According to hybrid DFT (HSE06), Al substituting for N in a TiN(001)/monoclinic HfO$_{2}$(010)/TiN(001) stack (at interface 1, 2.4 Å from the electrode's outer plane, bonded to 5 Ti, 9.4×10¹³ per cm²) (remark: one site in one model; the defect moves or rebonds away from this site; a hybrid's energy for a metal is a doubtful reference; not checked against measurements) has a formation energy at the electrode's Fermi level (against fcc Al and N2 molecules) of 3.08 eV.